First-principles data

Compound	Space group	System	Method	Density of states within about 0.2 eV of the Fermi level [states/eV per atom]
Ta4Nb3W	P4/mmm	+1.6% strain along the [100] axis, no transverse cell relaxation	r²SCAN-L	1.321